Computed values

At the DD-RSH-CAM level, tetragonal MgBe$_2$HgTe$_4$ in P-42m shows a calculated bandgap energy of 1.85 eV.
According to r2SCAN+SOC, orthorhombic BaRh$_2$GeAs in Fmm2 has an atomic volume of 21.6 Å³/atom.
At the HSE level, LaInO3 in P63/mmc shows a wavenumber of the lowest-lying optical phonon at the Brillouin zone centre (negative if imaginary) of 71.80 cm⁻¹.
According to r²SCAN, TiCoPtCu in F-43m has an atomic volume of 13.0 Å³/atom.
According to rVV10, Sr2Mg3O5 in Immm (+1.6% uniaxial strain along [001]) has an E(ε) − E(0) of 1.696 meV/atom and an applied uniaxial stress (σ > 0 for tension) of 2.697 GPa.
According to HSE, rhombohedral Ga$_5$P$_2$As$_2$Sb in R3m has a calculated bandgap energy of 0.50 eV.
At the optB86b-vdW level, monoclinic InGaAsSb in P2$_1$/m shows an average DOS within approximately ±0.2 eV of the Fermi level of 0.409 states/eV per atom.
At the rev-vdW-DF2 level, trigonal Sc$_2$HfIr$_2$ in P-3m1 (+2.25% uniaxial strain along [11-20], other dimensions held) shows an average DOS within approximately ±0.2 eV of the Fermi level of 0.606 states/eV per atom.
At the DFT-LDA level, WSi2C3 in P63mc shows an E$_{form}$ of 0.12 eV/atom.
According to GGA-PBEsol, rhombohedral SbAsP$_6$ in R3 has a c$_{33}$ of 40.55 GPa, a c$_{44}$ of 39.42 GPa, a highest zone-center phonon frequency of the computed cell of 398.5 cm⁻¹, a mixing enthalpy with respect to R3 AsP$_3$ and R3 SbP$_3$ of 9.903 meV/atom, a Poisson's ratio (Hill) of 0.311 and a polycrystalline longitudinal elastic wave velocity v$_l$ of 4.026 km/s.
At the AM05 level, tetragonal HfTiSi in P4/nmm shows an average DOS within approximately ±0.2 eV of the Fermi level of 0.814 states/eV per atom.
At the MACE-MPA-0 (machine-learned potential) level, rhombohedral Ca$_2$HgO$_3$ in R-3m shows an E$_{form}$ of -2.27 eV/atom.